HfMoSi$_{2}$C$_{4}$ (P3m1) by SevenNet-l3i5 (machine-learned potential) (remark: doubtful: the cell is unstable against strain in DFT) → compression modulus 183 GPa
InNbO$_{3}$ (P4mm) by HSE → calculated band-gap energy 1.9 eV
Ba2SSe (R-3m) by TPSS → calculated E$_{g}$^dir 2.317 eV
B19 MoIr, under biaxial strain of -2% in the (001) plane by MACE-MPA-0 (machine-learned potential) → strain energy per atom 28.69 meV atom⁻¹, direction-averaged in-plane stress σ$_{ip}$ (positive for tension) -16.12 GPa